DFT results

Si3N4 on polar GaN surfaces, N atom (bonded to 1 N at 1.61 Å and 2 Si at 1.69 to 1.78 Å; 0.0 Å from the defect's centre; 3.6 Å into the amorphous Si3N4 from the interface at the Ga face (0001) of GaN) at an N dangling bond (backed by two Si) (charge +1; 3.6 Å into the amorphous Si3N4 from the interface at the Ga face (0001) of GaN) in a stack | r²SCAN ΔSCF on HSE06 geometries (remark: atoms' shifts narrowly missed their lab check; one small model of the interface; includes this model's interface dipole) | N 1s binding energy shift referenced to the average in the interior of defect-free GaN: 1.47 eV
SiO2 on the Si3N4 substrate, N atom (bonded to 1 H at 1.01 Å and 2 Si at 1.70 Å; 3.1 Å from the defect's centre; 4.2 Å into the amorphous Si3N4 from the interface) at a Si dangling bond (backed by three N) with added Br (charge 0; 2.6 Å into the amorphous Si3N4 from the interface) in a stack | HSE06 ΔSCF (remark: atoms' shifts narrowly missed their lab check; one small model of the interface) | N 1s binding energy shift relative to the average inside the defect-free amorphous Si3N4: 0.10 eV